DFT results

Q: What does DD-PBE0 give for H in an interstitial position in amorphous In-Ga-Sn-Zn oxide (In:Ga:Sn:Zn = 2:1:1:2) (remark: a learned potential made the glass; the activation energy is too high, to judge by measurements on In-Ga-Zn oxides)?
A: The standard deviation over samples of the long-range migration barrier from the deepest site, charge +1 is 0.19 eV.